DFT results

Task: estimate the r²SCAN result for trigonal Zn₃AuInO₅ (P3m1, No. 156).
Answer: mass per unit volume 7.55 g/cm^3, energy relative to the most stable decomposition products 6 meV/atom and cohesion energy 3.90 eV/atom

Q: What does r2SCAN+rVV10 give for orthorhombic AgInZrTe₄ (Pnma, No. 62)?
A: The mass per unit volume is 6.43 g/cm^3, the energy relative to the most stable decomposition products is 41 meV/atom and the cohesion energy is 3.71 eV/atom.

Q: What does r²SCAN give for tetragonal FeGa₂Sn (P-4, No. 81)?
A: The mass per unit volume is 6.65 g/cm^3, the energy relative to the most stable decomposition products is 70 meV/atom, the cohesion energy is 3.41 eV/atom and the DOS(EF) is 0.28 per eV per atom.

Q: What does r²SCAN give for rhombohedral La₇Be₃B₃₉ (R3, No. 146)?
A: The mass per unit volume is 4.56 g/cm^3, the energy relative to the most stable decomposition products is 41 meV/atom, the cohesion energy is 6.28 eV/atom and the DOS(EF) is 0.09 per eV per atom.

Q: What does r²SCAN give for monoclinic Cd₂Sc₂O₅ (C2/m, No. 12)?
A: The mass per unit volume is 5.58 g/cm^3 and the energy relative to the most stable decomposition products is 40 meV/atom.

Task: estimate the r²SCAN result for YMg3AsP2 (P63mc).
Answer: mass per unit volume 3.12 g/cm^3, energy relative to the most stable decomposition products 46 meV/atom and cohesion energy 3.77 eV/atom

Task: estimate the r²SCAN result for monoclinic La₂Mg₃N₄ (P2₁/m, No. 11).
Answer: mass per unit volume 4.84 g/cm^3, energy relative to the most stable decomposition products 102 meV/atom and cohesion energy 4.66 eV/atom

Q: What does r²SCAN give for monoclinic NaZnAl₂N₃ (C2/m, No. 12)?
A: The mass per unit volume is 3.46 g/cm^3, the energy relative to the most stable decomposition products is 101 meV/atom and the cohesion energy is 4.33 eV/atom.